GaAlSb2 [P-4m2], Pd on Al's site, an ordered alloy by r2SCAN+rVV10 -> nearest-neighbor Pd-Sb distance (charge state 0) 2.58 Å, off-center distance of the Pd dopant, charge state 0 0.09 Å, nearest-neighbor Pd-Sb distance (charge state -1) 2.58 Å, off-center distance of the Pd dopant, charge state -1 0.09 Å, nearest-neighbor Pd-Sb distance (charge state -2) 2.57 Å, off-center distance of the Pd dopant, charge state -2 0.04 Å